Computed values

Calculations on YLuP2O8 (I-4m2) with mBJ yield a theoretical band-gap energy of 7.76 eV.
With GW (G0W0@PBEsol), we obtain for layered LiCoO2 (R-3m) (at 6 GPa) a theoretical band-gap energy of 1.95 eV.